LAK on r²SCAN geometries predicts that heavily beryllium-doped 4H-SiC (P6_3mc) with 1.56% carbon-site substitution (7.6×10²⁰ cm⁻³) (neutral dopants periodically arranged on quasi-cubic sites (4 Si neighbors, symmetry 3m), undoped lattice constants from r2SCAN, SOC omitted) (remark: not checked against measurements; another form is close in energy, and other methods may prefer it; the valence band edge is ill-defined) has a calculated mean energy of the majority-spin Be p level in the gap (above the valence band edge) of 0.66 eV, a calculated bottom of the majority-spin Be p level in the gap (above the valence band edge) of 0.55 eV, a calculated top of the majority-spin Be p level in the gap (above the valence band edge) of 0.76 eV, a filling of the majority-spin Be p level in the gap of 100 % and a share on Be of the majority-spin Be p level in the gap of 28 %.